First-principles data

Calculations on ordered ZnSnAs1.5Sb0.5 (space group C2) (ε_biax = -1.6% in the (001) plane) with GGA-PBEsol yield a lowest zone-center optical phonon frequency (negative if imaginary) of 50.57 cm^-1.
Calculations on Nb3MoO6 (space group R3) with GGA-PBEsol (remark: without LO-TO splitting) yield a maximum zone-center phonon frequency (no LO-TO splitting) of 592 cm^-1.
Calculations on Cu2ZnSiS2Te2 (space group C2) (under biaxial strain of +1.5% in the (001) plane, other dimensions fixed) with r2SCAN+D4+SOC yield an E(ε) − E(0) of 4.821 meV per atom and a mean in-plane stress σ∥ (positive = tensile) of 2.303 GPa.
With HSE06+BSE, we obtain for fergusonite LaNbO4 ([001] axis strained uniaxially by +1.6%) (remark: doubtful) a binding energy of the first direct exciton of 0.737 eV, a lowest optically allowed excitonic transition energy of 5.013 eV and a refractive index at 589 nm including excitonic effects of 2.183. In the lab, unstrained LaNbO4 (C2/c) shows a refractive index of 2.2 (at 589 nm, greatest principal value).
Calculations on Cd4MgTe5 (space group I-4m2) with PET-OMAD-S (machine-learned potential) yield a B0 of 39 GPa.
With r2SCAN+D3(BJ)-ATM, we obtain for NaBa2TaO5 (space group Immm) (remark: doubtful: it includes the strain energy of another functional's geometry) a heat of formation of -2.86 eV/atom.
Calculations on CoNiAgCu (space group Pmm2) with HSE yield a heat of formation of 0.11 eV/atom.
With ωB97X, we obtain for Ba3SrO4 (space group Pm-3m) (+1.5% shear strain between [110] and [001]) a computed energy gap of 8.38 eV.
Calculations on WZr2TiN4 (space group Pmm2) with GGA-PBEsol yield a V/N of 10.6 Å³ per atom.
Calculations on Pt3In2Cu (space group P-3m1) (on the lattice of Pt3Ag2Cu) with r²SCAN yield a ρλ product along [001] of 9.097 10⁻¹⁶ Ω m².
Calculations on Sr2Ca2SiGeO8 (space group C2) with vdW-DF-cx (remark: doubtful: it includes the strain energy of another functional's geometry) yield a heat of formation of -2.94 eV/atom.
Calculations on CuGa3P2Se2 (space group P-4m2) with r²SCAN yield a lowest zone-center optical phonon frequency (negative if imaginary) of 60.67 cm^-1, a mean κ_lat (T = 300 K) of 11.02 W/mK, a κL perpendicular to c at 300 K of 12.94 W/mK, a lattice thermal conductivity in the c direction at 300 K of 7.173 W/mK and an isotopically pure lattice thermal conductivity κ_pure at 300 K, averaged over x, y and z of 11.24 W/mK.
Calculations on ordered PtNiGe0.5Si0.5 (space group P4mm) with r²SCAN yield a phonon-limited basal-plane resistivity at 300 K of 9.792 micro-ohm cm, a phonon contribution to the c-axis resistivity at 300 K of 12.59 micro-ohm cm, a dimensionless electron–phonon coupling λel-ph of 0.115 and a mean free path le of conduction electrons at 300 K of 28.20 nm.
With r²SCAN, we obtain for Hf3IrAl3Si2 (space group P-62m) a resistivity ρ at 300 K of 130.6 micro-ohm cm.
With HSE, we obtain for TaMo2WN4 (space group Amm2) a V/N of 10.1 Å³ per atom.
With HISS, we obtain for In2PSb (space group C2/m) a computed energy gap of 0.00 eV.